Computed values

r²SCAN gives the Rh2BeAl (001) surface [P4/mmm, no. 123] a surface energy of 2.48 J/m2.

r²SCAN gives the (210) surface of NbFe4Si2 [P42/mnm] a surface energy of 2.15 J/m2.

r²SCAN gives the K12Ga5Ge7H41 (110) surface [Pm, no. 6] a surface energy of 0.19 J/m2.

r²SCAN gives the (11-1) surface of Rb6Co2O7 [P21/c] a surface energy of 0.37 J/m2.

r²SCAN predicts that the (01-11) surface of Hf8Ta4C7N4 [P3m1] has a surface energy of 1.83 J/m2.

r²SCAN gives the (211) surface of GeF4 [I-43m] a surface energy of 0.07 J/m2.

r²SCAN gives the Ba3SrLa4V8O24 (101) surface [P4/mmm, no. 123] (remark: may be polar) a surface energy of 1.32 J/m2.

r2SCAN+rVV10 gives the HgTe (201) surface [P4_2/mnm, no. 136] a surface energy of 0.22 J/m2.

r²SCAN predicts that the Ti3BC2 (131) surface [Cmcm, no. 63] has a surface energy of 2.39 J/m2.

r2SCAN+rVV10 predicts that the Cs2Ba3Bi4 (001) surface [Pnma, no. 62] has a surface energy of 0.46 J/m2.

r²SCAN predicts that the (301) surface of Na2CdZnBr4 [I-42m] (remark: perhaps lowered by a distortion) has a surface energy of 0.06 J/m2.

r2SCAN+rVV10 gives the KNbSe2 (0001) surface [R3m, no. 160] (remark: may be polar) a surface energy of 0.64 J/m2.

r²SCAN gives the V2(CN2)N2 (010) surface [Cmc2_1, no. 36] a surface energy of 0.57 J/m2.

r²SCAN predicts that the (001) surface of VPd2 [C2/c] has a surface energy of 1.63 J/m2.

r²SCAN gives the Ag2TeO3 (100) surface [P2_1/c, no. 14] a surface energy of 0.27 J/m2.

r²SCAN gives the Ti2Si (201) surface [I4/mcm, no. 140] a surface energy of 2.49 J/m2.